Simulation summary

We ran r²SCAN+rVV10 on methoxo(methyl)bis(methylcyclopentadienyl)hafnium adsorbed on F-terminated amorphous Al2O3 (7.2 F nm⁻²) (supercell area of 2.22 nm²) (remark: one patch of a glass that a learned potential made; the slab has a lower form) and found that its shortest adsorbate–surface O–Al distance (O of the adsorbate, Al of the surface) is 1.84 angstrom, its maximum Hf-O bond strain in the molecule on adsorption is 12 % and its Bader net charge of the adsorbate is 0.06 e.